First-principles data

HSE06 with spin-orbit coupling run on PbHgO3 (R-3c) finished: band gap by HSE06 with spin-orbit coupling = 0.00 eV, inversion energy by HSE06 (negative if inverted) = 0.22 eV
DFT-r2SCAN run on B4NSc2Ti (R3m) finished: volume = 9.8 Å³/atom
DFT-r2SCAN run on ordered Sr0.75Ca0.25O (Pm-3m) finished: volume = 16.4 Å³/atom
TASK run on Hf3O2S4 (Pnnm) finished: theoretical excess of the least direct gap over the band gap in TASK = 0.06 eV